First-principles data

NiPt5GeSi2 (Amm2) by HSE06 -> computed bandgap energy 0.0 eV
RhNb4Ta3 (110) surface (P4/mmm), 11.5 Å thin film by HISS -> computed bandgap energy 0.0 eV
chalcopyrite SnCdSb2 (110) surface, 9.2 Å thin film by r2SCAN -> computed bandgap energy 0.4 eV
Sn3P4 (11-20) surface (R-3m), 6.1 Å thin film by HSE06 -> computed bandgap energy 0.0 eV
Al3Pd2IrY3 (10-10) surface (P-62m), 12.1 Å thin film by PBEsol -> computed bandgap energy 0.0 eV
orthorhombic MnCsO4 (001) surface, 4.0 Å thin film by PBEsol -> computed bandgap energy 2.2 eV
MgCa4Te3S2 (Imm2) by DD-r2SCANH -> computed bandgap energy 2.9 eV
LiNaTe (P4/nmm) by WC -> computed bandgap energy 2.3 eV
BiMnCa2O6 (C2/m) by PBEsol+DMFT -> computed bandgap energy 0.0 eV
Ti2CaSrO6 (100) surface (I-42m), 10.8 Å thin film by HSE06 -> computed bandgap energy 4.0 eV
GaZnTa4C2 (11-20) surface (P-6m2), 4.6 Å thin film by optB88-vdW -> computed bandgap energy 0.0 eV
CaIrB (C2/m), (100) surface, 10.4 Å film by HSE06 -> computed bandgap energy 0.0 eV
Rh3V2 (110) surface (Immm), 6.5 Å thin film by r2SCAN -> computed bandgap energy 0.0 eV
TiCuAl2 (P4/mmm) by PBEsol+DMFT -> computed bandgap energy 0.0 eV
SrRuFeGe2 (I-4m2), (100) surface, 8.2 Å film by r2SCAN -> computed bandgap energy 0.0 eV
Mg2AgAlSe4 (I-42m), (100) surface, 14.9 Å film by HSE06 -> computed bandgap energy 2.0 eV
Al2GaLa2Ge (11-20) surface (P-6m2), 8.6 Å thin film by r2SCAN+SOC -> computed bandgap energy 0.0 eV
CeCsS2 (11-20) surface (R-3m), 4.2 Å thin film by HSE06 -> computed bandgap energy 2.8 eV
Ta3Zr2Si4 (010) surface (P21/c), 6.8 Å thin film by vdW-DF3-opt1 -> computed bandgap energy 0.0 eV
BaMnP2S8 (P-3) by r2SCAN -> computed bandgap energy 0.5 eV
U2PN2 (P-3m1) by HISS -> computed bandgap energy 0.0 eV
HfIn2Se3 (P21/m), sheet, 1-layer by HISS+SOC -> computed bandgap energy 1.2 eV
Ti2ScKO6 (001) surface (C2/c), 5.9 Å thin film by HISS -> computed bandgap energy 6.0 eV
SnIrLa (P-62m) by r2SCAN -> computed bandgap energy 0.0 eV